* CuNb2Sb3 [P-4m2]: DFT-LDA density of states within about 0.2 eV of the Fermi level 0.599 states/eV per atom
* VCo [Pm-3m], under uniaxial strain of -1.5% in the [111] direction: r2SCAN meta-GGA density of states within about 0.2 eV of the Fermi level 0.521 states/eV per atom, mean Fermi velocity 3.115 10⁵ m/s, spin polarisation near the Fermi level 68.54 %, largest spin moment on one atom 1.539 μB, orbital moment of the most magnetic element 0.040 μB, energy relative to the unstrained cell 2.599 meV/atom
* Rh4Co2In2BC [I4/mmm]: rMGGAC density of states within about 0.2 eV of the Fermi level 0.452 states/eV per atom, spin polarisation near the Fermi level -28.32 %, largest spin moment on one atom 1.571 μB
* YbNiIn2 [Cmcm], -3% uniaxial strain along [010]: HSE06 hybrid DFT density of states within about 0.2 eV of the Fermi level 0.331 states/eV per atom
* ScSi2 [Cmcm], sheared by +4.5% between the [010] and [100] axes: HSE06 hybrid DFT density of states within about 0.2 eV of the Fermi level 0.298 states/eV per atom, energy relative to the unstrained cell 9.536 meV/atom, shear stress 4.000 GPa
* Cu5Si [C2/m]: WC density of states within about 0.2 eV of the Fermi level 0.287 states/eV per atom
* Ta3Ir2PdGaAlIn [Pm]: DFT (PBEsol) density of states within about 0.2 eV of the Fermi level 0.453 states/eV per atom
* Lu3O [P6_3/mcm], ε_biax = +1.6% in the (10-10) plane: MS-B86bl density of states within about 0.2 eV of the Fermi level 0.882 states/eV per atom
* Ca5Ag4Al [P4/mmm]: r2SCAN+SOC (remark: doubtful) density of states within about 0.2 eV of the Fermi level 0.661 states/eV per atom
* Y2Pt3PdZn2 [P3m1]: r2SCAN meta-GGA density of states within about 0.2 eV of the Fermi level 0.367 states/eV per atom, shear modulus (Hill average) 45.67 GPa, Young's modulus (Hill average) 122.6 GPa, elastic constant C11 199.2 GPa, elastic constant C12 112.1 GPa, elastic constant C13 90.16 GPa
* CsCl-type HfRu, [111] axis strained by +3%, remaining dimensions unchanged: DFT (PBEsol) density of states within about 0.2 eV of the Fermi level 0.237 states/eV per atom, mean Fermi velocity 6.754 10⁵ m/s, energy relative to the unstrained cell 13.70 meV/atom, uniaxial stress, positive in tension 8.754 GPa
* LuWO4 [Cmmm]: r2SCAN meta-GGA density of states within about 0.2 eV of the Fermi level 0.421 states/eV per atom, shear modulus (Hill average) 84.21 GPa, Young's modulus (Hill average) 222.4 GPa, Poisson's ratio (Hill average) 0.321, longitudinal speed of sound in a polycrystal 5.844 km/s, transverse speed of sound in a polycrystal 3.002 km/s
* Mn2CoGe [F-43m]: PBEsol+SOC (remark: doubtful: the result may owe much to the strain of another method's geometry) density of states within about 0.2 eV of the Fermi level 1.083 states/eV per atom, largest spin moment on one atom 3.148 μB, largest orbital moment on one atom, in size 0.055 μB
* TiPt2Al [P4/mmm], ε_biax = -3% in the (001) plane: vdW-DF3-opt2 density of states within about 0.2 eV of the Fermi level 0.535 states/eV per atom, mean Fermi velocity 4.435 10⁵ m/s, mean in-plane stress, positive in tension -7.152 GPa
* CaAg2Ge2 [I4/mmm], +4.5% biaxial strain in (001), no Poisson relaxation: DFT-LDA density of states within about 0.2 eV of the Fermi level 0.324 states/eV per atom
* Nb5Pb [Cmmm]: rev-vdW-DF2 density of states within about 0.2 eV of the Fermi level 0.866 states/eV per atom
* V2CrP6 [P6/mmm]: TM density of states within about 0.2 eV of the Fermi level 0.926 states/eV per atom
* Rb2Au2HfTe4 [C2/m]: DFT (PBEsol) density of states within about 0.2 eV of the Fermi level 0.113 states/eV per atom
* TeSe [F-43m]: DFT (PBEsol) density of states within about 0.2 eV of the Fermi level 0.957 states/eV per atom, mean Fermi velocity 4.737 10⁵ m/s, energy relative to the P1 structure 507.7 meV/atom
* AgPt2CoAl4 [Cmmm]: WC density of states within about 0.2 eV of the Fermi level 0.367 states/eV per atom
* Ti3MnPd4 [P4/mmm], ε_biax = -0.8% in the (001) plane: DFT (PBEsol) density of states within about 0.2 eV of the Fermi level 0.622 states/eV per atom, energy relative to the unstrained cell 0.873 meV/atom, mean in-plane stress, positive in tension -1.228 GPa
* In4Bi [P-3m1], sheared by +1.2% between the [0001] and [11-20] axes: PBEsol+D3(BJ) density of states within about 0.2 eV of the Fermi level 0.418 states/eV per atom, energy relative to the unstrained cell 0.091 meV/atom, shear stress 0.116 GPa
* Ag5Sn2 [P-1], ε_biax = -0.8% in the (010) plane: TM density of states within about 0.2 eV of the Fermi level 0.327 states/eV per atom
* Ti5Cr [Cmmm], sheared by +4.5% between the [001] and [010] axes: DFT (PBEsol) density of states within about 0.2 eV of the Fermi level 1.315 states/eV per atom, energy relative to the unstrained cell 4.326 meV/atom, shear stress 2.010 GPa
* ZrPd8 [I4/mmm]: r2SCAN meta-GGA density of states within about 0.2 eV of the Fermi level 0.884 states/eV per atom
* RbSbV2O6 [I-42m], at 3 GPa: r2SCAN meta-GGA density of states within about 0.2 eV of the Fermi level 0.342 states/eV per atom, spin polarisation near the Fermi level 100 %, largest spin moment on one atom 1.092 μB
* Ni5LiP [P4/mmm], under uniaxial strain of +4.5% in the [110] direction: r2SCAN+rVV10 density of states within about 0.2 eV of the Fermi level 0.841 states/eV per atom, spin polarisation near the Fermi level -55.89 %, largest spin moment on one atom 0.481 μB, energy relative to the unstrained cell 11.36 meV/atom, uniaxial stress, positive in tension 6.715 GPa
* Ca2PtAu [Amm2], +2.4% uniaxial strain along [100], other dimensions held: r2SCAN meta-GGA density of states within about 0.2 eV of the Fermi level 0.338 states/eV per atom, mean Fermi velocity 7.066 10⁵ m/s, energy relative to the unstrained cell 3.887 meV/atom, uniaxial stress, positive in tension 2.171 GPa
* SrPd2SnP [I4mm]: MS2 density of states within about 0.2 eV of the Fermi level 0.437 states/eV per atom
* Mg2LaRh [Cmcm]: OFR2 density of states within about 0.2 eV of the Fermi level 0.637 states/eV per atom
* MnCo [Cmmm]: DFT (PBEsol) (remark: not the ground state; doubtful) density of states within about 0.2 eV of the Fermi level 1.029 states/eV per atom, spin polarisation near the Fermi level 2.02 %, shear modulus (Hill average) 138.8 GPa, Young's modulus (Hill average) 332.2 GPa, largest spin moment on one atom 1.982 μB, Poisson's ratio (Hill average) 0.197
* Ti2InGe [P4/mmm]: AM05 density of states within about 0.2 eV of the Fermi level 0.538 states/eV per atom, mean Fermi velocity 3.769 10⁵ m/s